First-principles data

Formula, Space group, Functional, Result
LaAg4, I4/mmm, r2SCAN, "ħω_p (intraband, unscreened) 4.84 eV; lowest of the three principal unscreened plasma energies 4.39 eV; lowest volume plasmon energy Ep 9.46 eV; plasmonic FOM (−Re ε/Im ε) at 633 nm 1.2; solar absorptance αs (opaque) 35 %; visible light transmittance of a 10 nm film 45 %"
La4NiCu3, Pm, r2SCAN, principal EFG component Vzz at the Ni site -5.00 ×10²¹ V/m²; electric field gradient asymmetry η at the nickel nucleus 0.23; Ni NQCC (absolute value) 19.6 MHz; highest pure quadrupole resonance frequency of nickel 9.87 MHz
K2NaTlF6 (potassium sodium thallium fluoride), "Fm-3m, No. 225", r2SCAN, n-type DOS effective mass 0.76 m0; electron effective density of states (Nc) at 300 K 1.7e+19 cm^-3; energy of the next conduction band above the lowest one 4.48 eV; mh* 17 m0; DOS effective mass m*_DOS (holes) 34 m0; NV (300 K) 5e+21 cm^-3
Cr2SeS2, Immm, r2SCAN, theoretical Eg 0.54 eV